Q: What does harmonic transition-state theory on RPBE//rev-vdW-DF2 give for the decomposition of chemisorbed or physisorbed Ti(NH3)Br3 to surface-bound Ti(NH2)Br3 and H on N/Ti-terminated TiN(100)?
A: The decadic logarithm of the forward rate coefficient in s⁻¹ at 200 °C is 7.0, the decadic logarithm of the forward rate coefficient in s⁻¹ at 300 °C is 7.9, the decadic logarithm of the forward rate coefficient in s⁻¹ at 400 °C is 8.5 and the common logarithm of the rate constant of the back reaction in s⁻¹ per site, at 300 °C and unit coverages is 2.7.

Q: What does BEEF-vdW on rev-vdW-DF2 geometries give for an ordered monolayer of the sulfonic acid C12H26O3S (R-SO3H → RSO3* + H*, R = dodecyl, H* on a surface anion) on bare Cu2O(111) (3.23 molecules per nm², 1 per cell) (remark: this kind of calculation missed its lab check; such changes were mostly too negative; a non-stoichiometric surface may be more stable; includes a rearrangement of the surface)?
A: The work function shift ΔΦ on coating (vacuum-level step, excluding band bending) is -0.83 eV.

Q: What does HSE06 ΔSCF on r²SCAN+rVV10 geometries give for an O atom (in C2H4O2; bonded to H and C) of reacted acetic acid (inserted into a surface Si-Si bond) on Si(100)-(2×1), with one F on each dimer atom (coverage 0.85 per nm²) (remark: not checked against measurements; other products may be lower)?
A: The O 1s binding energy shift relative to O bonded to H and C in gas-phase AcOH is -0.96 eV.

Task: estimate the DFT-LDA result for AlN (wurtzite), Ca content 16.7% and Si content 16.7% of cation sites ((0001) film at -2% biaxial strain, one quasi-random Al32Ca8Si8N48 cell) (remark: not checked against measurements).
Answer: piezoelectrically stiffened longitudinal sound velocity along the c axis 10.00 km/s

Q: What does r²SCAN give for near-interface trivalent silicon (two Si back bonds, one O back bond), SiO2 on Si(001) (1.2 Å into the Si from interface 1, total charge +1, reaction: Si-H → H in one of that atom's back bonds) (remark: one path at one site in one model; the same calculation in HSE06 missed its lab check)?
A: The ETS − EFS is 0.04 eV.

Q: What does LC-ωPBE-D3(BJ)/SMD//B3LYP-D4 give for OH⁻ attack on a GaCl2(H2O)-SbH2 cluster representing GaSb with Ga–Sb bond rupture in aqueous medium (3 further explicit waters, etchant at 1 mol/L, hydrolysis) (remark: this method missed its lab check; the change with temperature is unreliable; the metal has fewer neighbors than in many solids, so may react far more easily than its film; the metal may hold too few waters; ωB97M-V's barriers on metals are below measured ones)?
A: The log10 of the Eyring rate constant per bond (s⁻¹) at 80 °C and 1 M etchant is -11.7.

Q: What does TASK on r²SCAN geometries give for InGaZnO4 (R3m) with Be on 25% of the Zn sites (3.1×10²¹ cm⁻³) (crystal with Ga and Zn in separate layers, periodic array of neutral dopants, at the undoped r2SCAN lattice, no spin-orbit coupling) (remark: not checked against measurements)?
A: The relative conduction band velocity at EF assuming one electron per dopant (doped over undoped, with the dopant-array band-folding correction) is 0.97, the unfolded conduction-band spectral weight at the Fermi level expected for one electron per dopant is 95 %, the site-projected CB weight on Be (at the filling level for 1 electron/dopant) is 0.6 % and the replaced-atom character of the undoped conduction band at the energy corresponding to a filling of one electron per dopant is 1.9 %.

Task: estimate the r²SCAN+rVV10 result for one adsorbed Ag atom at an A-type step (square, {100}-like step face) on Ag(111).
Answer: energy at the lower step edge relative to the terrace -0.558 eV

Task: estimate the rev-vdW-DF2 result for the reaction IrH* + H* → Ir* + H2* on Ir(111) (remark: this method puts whole depositions too far uphill).
Answer: energy of reaction with all species adsorbed separately 1.02 eV

Task: estimate the ωB97X-D3(BJ) result for gaseous PO2⁻ (singlet, anion of: phosphorus dioxide).
Answer: Hirshfeld charge on P 0.01 e and net charge on each O atom from Hirshfeld population analysis -0.51 e

Q: What does rev-vdW-DF2//r²SCAN+rVV10 give for Si(OEt)4 adsorbed on bare rutile TiO2(110) (coverage 0.87 per nm², reacted: split into SiC6H15O3 (on O and Ti) and C2H5O (on Ti), 1 Si-O bond opened) (remark: not checked against measurements; depends on the slab's thickness; other products may be lower)?
A: The reactive adsorption energy from the gas (negative if exothermic) is -2.45 eV.

Task: estimate the ωB97M-V/SMD//B3LYP-D4 result for the reaction of Si(NH2)2(OH)-NHSiH3 (Si3N4 cluster model) with two HF in water to break the Si–N bond (3 further explicit waters, etchant at 1 mol/L, its parts already together, associative path) (remark: this method missed its lab check; probably overstates the barrier, as another protonated group would leave first; ωB97M-V's Si-N barriers are far below those from measured etch rates).
Answer: contribution of the gas-phase electronic energy to Δ‡G at T = 25 °C 40.7 kJ/mol, continuum solvation contribution to the Gibbs energy of activation at 25 °C 17.2 kJ/mol, ZPE correction to the activation free energy at 25 °C -6.8 kJ/mol, ΔH‡_thermal (25 °C, excl. ZPE) -0.8 kJ/mol and −TΔS‡ at 25 °C 0.6 kJ/mol

Task: estimate the transition-state theory with Eckart tunneling on PBE0-D3(BJ)//ωB97X-D3(BJ) result for the formation of SiH2Cl and HCl from SiH2Cl2 and a free H atom via gas-phase abstraction (remark: part of the path wasn't followed, so the barrier may be higher).
Answer: log10 of the high-pressure-limit rate constant (cm³ molecule⁻¹ s⁻¹) at 100 °C -16.4, log10 of the high-pressure-limit rate constant (cm³ molecule⁻¹ s⁻¹) at 200 °C -15.1, log10 of the high-pressure-limit rate constant (cm³ molecule⁻¹ s⁻¹) at 300 °C -14.2 and log10 of the high-pressure-limit rate constant (cm³ molecule⁻¹ s⁻¹) at 400 °C -13.6

Q: What does r²SCAN+rVV10//PBE0-D3(BJ) give for the gas-phase reaction CH3CHCH2 → CH2CH + CH3 (remark: not checked against measurements)?
A: The heat of reaction, ΔH, at 298 K is 391.6 kJ/mol.

Q: What does ωB97M-V//ωB97X-D3(BJ) give for the reaction InCl2(NSi2H6)⁺(g) → InCl(NSi2H6)⁺(g) + Cl(g) (remark: not checked against measurements; the ion is at best metastable)?
A: The reaction energy for dissociation at 0 K is 2.05 eV.

Task: estimate the HSE06 on r²SCAN geometries result for an In atom (with a share of the trapped electrons; neighbours O at 2.08, 2.27 and 2.52 Å; nearest metal Ga at 2.68 Å; 3.38 Å from the defect) at an O vacancy holding one H (charge -1; as H on metal; the missing O was bonded to 2 In, 1 Ga and 1 Zn; nearest metals Zn at 1.9 Å, Ga at 2.0 Å, In at 2.6 Å, In at 2.8 Å and Ga at 3.2 Å) in low-density a-InGaZnO4 (ρ = 5.53 g/cm³) (remark: such values missed their lab check, which had only other elements; a learned potential made the glass; metals trap two of the electrons, and in HSE06 such forms are almost never as stable as charge +1).
Answer: C_Q (e²qQ/h) of ¹¹⁵In -560 MHz and EFG tensor asymmetry 0.30

Task: estimate the DFT-LDA result for rock-salt GaN doped with 33.3 at.% In (cation basis) (stress-free, one quasi-random Ga32In16N48 cell) (remark: not checked against measurements).
Answer: unit-cell dimension a 4.400 Å

Q: What does ωB97X-D3(BJ) give for the formation of ReF5 and HF from ReF6 and a free H atom via gas-phase abstraction?
A: The net atomic charge of Re in the first product by Hirshfeld partitioning is 0.89 e, the length of the newly formed H–F bond in the second product is 0.93 Å and the Mayer bond index for the H-F bond formed in the second product is 0.97.

Task: estimate the rev-vdW-DF2 result for SiBrI adspecies on the Si termination of C54 TiSi2(111) (remark: this method missed its lab check; some starts fell apart, so it may be short-lived).
Answer: formation energy ΔEf with respect to gaseous HBr, SiH4, HI and H2 -2.28 eV

Task: estimate the r²SCAN+rVV10 result for the etch step F2(g) → F (near the surface, with no covalent bond to it) + F (on 1 B) (F2 breaking its F-F bond) on monolayer h-BN (1.35 nm² cell).
Answer: ΔZPE‡ (relative to the adsorbed state) -0.04 eV, zero-point energy correction to the TS energy with respect to the isolated reactants -0.03 eV and ΔZPE_ads (before reaction) 0.01 eV

Task: estimate the rev-vdW-DF2 result for the CH3NHCH2CH2/Ni(111) adsorption system.
Answer: minimum bond length from adsorbed-species carbon to surface nickel 1.96 Å, minimum bond length from adsorbed-species nitrogen to surface nickel 2.03 Å, C–C bond distance in the adsorbate 1.51 Å and longest C-N bond length in the adsorbate 1.49 Å

Task: estimate the r²SCAN result for interstitial hydrogen near the interface of SiO2 with Si0.75Ge0.25(001) pseudomorphically strained to Si (3.9 Å into the Si0.75Ge0.25 from interface 2, bonded to 2 Si at charge +1, bonded to 1 Si at charge -1) (remark: one site in one model; shallow levels aren't counted).
Answer: thermodynamically stable charge state for EF at the Si0.75Ge0.25 valence band maximum 1 e and stable charge state for the Fermi level at the Si0.75Ge0.25 conduction band minimum -1 e

Q: What does optB88-vdW//r²SCAN+rVV10 give for the reaction [C2H4S2]H* + HfCl4 → [C2H4S2]HfCl3* + HCl at a full inhibitor layer of 1,2-ethanedithiol (bound by ethanedithiol + NH2* → C2H5S2* + NH3; 3.4 per nm²) on amorphous Si3N4 with 4.3×10¹⁴ cm⁻² NH2 and 4.3×10¹⁴ cm⁻² NH (1.16 nm² cell) (remark: not checked against measurements; its edge-sharing tetrahedra may be unusually reactive; one patch of a glass that a learned potential made; the reference layer relaxed to a lower form; the slab has a lower form)?
A: The energy of the transition state with respect to the separated reactants is -0.20 eV, the energy barrier with respect to the adsorbed state is 1.06 eV, the reaction energy with the products still adsorbed, referenced to the separated reactants is -0.24 eV and the overall reaction energy, separated reactants to separated products is -0.01 eV.

Task: estimate the r²SCAN result for zincblende ZnO with 8.33% Be cation substitution (stress-free, one quasi-random Zn44Be4O48 cell) (remark: the same calculation in HSE06 missed its lab check).
Answer: calculated energy band gap (counting any defect levels) 1.41 eV